First-principles data

Formula, Space group, Case, experiment, Method, Remark, Result
trigonal ordered SnS1.5Se0.5, P3m1, "As_S (site 3 of 3), 1-in-12 replacement", -, r²SCAN+rVV10, -, theoretical largest energy gap near the Fermi level 0.350 eV; theoretical energy gap between occupied and unoccupied states 0.000 eV
HfO2, -, "V_O[0] in a sheet, periodic cell with 36 atoms", -, DFT (PBE), doubtful, electron affinity χ 3.38 eV
monoclinic TaVH, Cm, "(010) facet, 4.8 Å thin film", -, DFT (PBEsol), -, vacuum work function 3.69 eV
rhombohedral CdInAlO4, R3m, "Al_In[0], periodic cell with 28 atoms", -, HSE06@PBE, -, theoretical largest energy gap near the Fermi level 2.517 eV; theoretical energy gap between occupied and unoccupied states 2.517 eV
MgZn4O5, R-3m, -, "Zn0.8Mg0.2O (alloy, wurtzite, P63mc): optical gap 3.75 eV (film, 300 K, nominal composition, Mg fraction 0.1725 by EDX, Tauc plot of absorption)", r2SCAN meta-GGA, -, theoretical largest energy gap near the Fermi level 1.827 eV; theoretical energy gap between occupied and unoccupied states 1.827 eV
orthorhombic W2MoGe2Si4, Imm2, "(010) facet, 19.6 Å thin film", -, DFT (PBE), -, N(E) within ~0.2 eV of EF 0.403 states/eV per atom
wurtzite ZnO, P63mc, "(10-10) facet, 5.7 Å thin film", -, r2SCAN meta-GGA, doubtful: it includes the strain energy of another functional's geometry, surface energy 0.96 J/m2
ordered Ta0.5Nb0.5WS4, -, "I_S (next to 1 Nb, 1 Ta and 1 W) in a sheet, 1-in-24 replacement", -, r²SCAN+SOC, doubtful, vacuum work function 5.62 eV